Calculated properties

At the HSE06+D3(BJ) level, a neutral Hf interstitial in Hf4SSeTe6 (Pm) (24-atom cell, from the pure elements) (remark: doubtful: it includes the strain energy of another functional's geometry) shows a defect formation energy of -1.96 eV.

At the r2SCAN meta-GGA level, a neutral I vacancy defect in LiH₂SeI (Pmma, #51) (vs. pure elements, 40 atoms/cell) shows a defect formation energy of 2.86 eV.

According to r2SCAN meta-GGA, a neutral Te vacancy defect (site 2 of 3) in Sc₅Te₈ (C2/m, #12) (Sc-rich case, periodic cell with 26 atoms) has a defect formation energy of -1.10 eV.

At the PET-OMat-S (machine-learned potential) level, a neutral Hf-on-Ni antisite (7-fold site) in HfNiSi (R-3m) (36-atom cell, from the pure elements) shows a defect formation energy of 5.65 eV.

According to r2SCAN meta-GGA, a neutral Cd interstitial in Cd5SeTe4 (I-4m2) (30-atom cell, from the pure elements) has a defect formation energy of 1.98 eV.

At the DFT (PBEsol) level, the neutral O self-interstitial in K₂SrCd₂O₄ (C2/m, #12) (vs. pure elements, 27 atoms/cell) shows a defect formation energy of 0.39 eV.

According to HSE06 hybrid DFT, neutral antisite Na on the Mg sublattice in NaMgIrH₆ (F4̄3m, #216) (vs. pure elements, 36 atoms/cell) (remark: doubtful: it includes the strain energy of another functional's geometry) has a defect formation energy of 2.92 eV.

At the HSE06 hybrid DFT level, neutral antisite Ru on the Rh sublattice in RuRh₂Ga₃ (P4/mmm, #123) (vs. pure elements, 24 atoms/cell) (remark: doubtful: it includes the strain energy of another functional's geometry) shows a defect formation energy of 0.92 eV.

According to HSE06 hybrid DFT, neutral antisite Pt on the vanadium sublattice in a sheet of PtV₂Te₆ (vs. pure elements, 27 atoms/cell) (remark: doubtful: it includes the strain energy of another functional's geometry) has a defect formation energy of 0.17 eV.

According to SevenNet-0 (machine-learned potential), a neutral Co vacancy defect in RuCo₂PtAl₄ (Cmmm, #65) (vs. pure elements, 32 atoms/cell) has a defect formation energy of 1.05 eV.

At the WC level, a neutral Li vacancy defect in LiLuS₂ (R3̄m, #166) (vs. pure elements, 28 atoms/cell) (remark: doubtful: it includes the strain energy of another functional's geometry) shows a defect formation energy of 3.57 eV.

According to HSE06 hybrid DFT, neutral antisite Ta on the Ti sublattice (site 2 of 3) in Ti₃Ta₂NbRu₆ (I4mm, #107) (vs. pure elements, 24 atoms/cell) (remark: doubtful: it includes the strain energy of another functional's geometry) has a defect formation energy of 1.29 eV.

At the r2SCAN+D4 level, a neutral Se vacancy defect (site 1 of 5) in In₅Ga₃Te₃Se₅ (P1, #1) (vs. pure elements, 32 atoms/cell) shows a defect formation energy of 2.65 eV.

According to r2SCAN meta-GGA, a neutral Al vacancy defect (site 1 of 3) in Sr₂CaAg₂Al₇ (C2/m, #12) (vs. pure elements, 36 atoms/cell) has a defect formation energy of 1.44 eV.

According to PET-MAD-S 1.6 (machine-learned potential), neutral antisite Zn on the Au sublattice (15-fold site) in CaAu₆Zn₆ (P6/mmm, #191) (vs. pure elements, 39 atoms/cell) has a defect formation energy of 0.13 eV.

At the HSE06 hybrid DFT level, a neutral Sn vacancy in Sn2Ge3SiN8 (Imm2) (28-atom cell, from the pure elements) (remark: doubtful: it includes the strain energy of another functional's geometry) shows a defect formation energy of 6.92 eV.

According to vdW-DF2, neutral O at an interstitial site in In₂GaN₃ (Cc, #9) (vs. pure elements, 36 atoms/cell) (remark: doubtful: it includes the strain energy of another functional's geometry) has a defect formation energy of 1.58 eV.

At the PET-OMat-S (machine-learned potential) level, a neutral Te vacancy (next to 1 Mg and 3 Zn) in MgZn4S3Te2 (Cm) (30-atom cell, from the pure elements) shows a defect formation energy of 2.48 eV.

At the r2SCAN meta-GGA level, a neutral Y vacancy defect (13-fold site) in Y₈Ni (P6̄2m, #189) (Ni-rich case, periodic cell with 27 atoms) shows a defect formation energy of 1.71 eV.

At the r2SCAN meta-GGA level, a neutral N vacancy defect (site 1 of 3) in Hf₆CN₅ (P2/m, #10) (vs. pure elements, 24 atoms/cell) (remark: doubtful) shows a defect formation energy of 3.69 eV.

According to SevenNet-0 (machine-learned potential), a neutral Si vacancy defect (site 5 of 6) in SnSi₃ (P1, #1) (Si-rich case, periodic cell with 32 atoms) has a defect formation energy of 1.24 eV.

According to N12, neutral B at an interstitial site in NiSb₂ (Pa3̄, #205) (Ni-rich case, periodic cell with 24 atoms) (remark: doubtful: it includes the strain energy of another functional's geometry) has a defect formation energy of 1.21 eV.

According to SevenNet-l3i5 (machine-learned potential), a neutral W vacancy defect (next to 9 Nb and 5 W) in Nb₄W₃ (P1, #1) (W-rich case, periodic cell with 35 atoms) has a defect formation energy of 2.56 eV.

At the HSE06 hybrid DFT level, neutral antisite Nb on the W sublattice (next to 1 Mo, 4 Nb, 3 Ta and 6 W) in TaNb₃W₃Mo (R3m, #160) (vs. pure elements, 32 atoms/cell) (remark: doubtful: it includes the strain energy of another functional's geometry) shows a defect formation energy of 0.09 eV.

At the MACE-MPA-0+D3(BJ) (machine-learned potential) level, neutral He at an interstitial site in InSbCl₆ (P312, #149) (vs. pure elements, 24 atoms/cell) shows a defect formation energy of 0.03 eV.

According to HSE06 hybrid DFT, neutral H at an interstitial site in Ga₆Al₂N₅As₃ (P1, #1) (vs. pure elements, 32 atoms/cell) (remark: doubtful: it includes the strain energy of another functional's geometry) has a defect formation energy of 0.66 eV.

According to r2SCAN meta-GGA, neutral antisite Au on the Al sublattice in HfAuAl (F4̄3m, #216) (vs. pure elements, 48 atoms/cell) (remark: doubtful) has a defect formation energy of 1.42 eV.

At the PET-MAD-S 1.6 (machine-learned potential) level, a neutral Sn vacancy in Hf3C2Sn (P63/mmc) (36-atom cell, from the pure elements) shows a defect formation energy of 2.41 eV.

At the HSE06 hybrid DFT level, a neutral B-on-Ge antisite in Co6BGe2 (P-62m) (27-atom cell, from the pure elements) (remark: doubtful: it includes the strain energy of another functional's geometry) shows a defect formation energy of -0.48 eV.

According to DFT-LDA, a neutral Ga vacancy defect (site 2 of 3) in Ga₃Al₂N₂P₃ (Cm, #8) (vs. pure elements, 30 atoms/cell) (remark: doubtful: it includes the strain energy of another functional's geometry) has a defect formation energy of 4.42 eV.

At the HSE06 hybrid DFT level, a neutral As vacancy defect in RuAsP (P2/m, #10) (vs. pure elements, 24 atoms/cell) (remark: doubtful: it includes the strain energy of another functional's geometry) shows a defect formation energy of 3.79 eV.

At the PET-MAD-S 1.6+D3(BJ) (machine-learned potential) level, neutral antisite Ga on the As sublattice in GaAl₂AsSb₂ (Cm, #8) (vs. pure elements, 36 atoms/cell) shows a defect formation energy of 2.42 eV.